DFT results

## rhombohedral Li<sub>2</sub>Cu<sub>5</sub>S<sub>5</sub> (space group R3m)
r2SCAN results
mass density: 4.34 g/cm^3
formation energy with respect to competing phases: 11 meV atom⁻¹
atomisation energy per atom: 3.69 eV/atom
N(E<sub>F</sub>): 0.67 per eV per atom